Task: estimate the rev-vdW-DF2//r2SCAN+rVV10 result for the reaction iPrOH → OiPr* + H* (by O-H scission; iPrOH = isopropanol) on clean Ru(0001) (1.01 nm² cell) (remark: not checked against measurements).
Answer: reaction energy (from the separated reactants to the adsorbed products) -1.66 eV

Task: estimate the HSE06 ΔSCF on r2SCAN geometries result for an O atom (of a hydroxyl; neighbours Zn at 2.07 Å (which has 4 O), In at 2.22 Å (6 O), In at 2.29 Å (6 O); H at 0.975 Å; 0.97 Å from the defect) at interstitial H (charge -1; as a hydroxyl; nearest metals Zn at 2.3 Å, Zn at 2.5 Å, In at 2.6 Å, In at 2.6 Å and Ga at 3.0 Å) in amorphous InGaZnO4 (cooled at 3 K/ps) (remark: a learned potential made the glass; it may ionize in a larger cell; metals trap two of the electrons, and in HSE06 such forms are almost never as stable as charge +1; without the cell's charged background, about 0.2 eV higher per unit of positive charge).
Answer: core-level O 1s binding-energy shift (relative to its element's mean in the defect-free film) 1.97 eV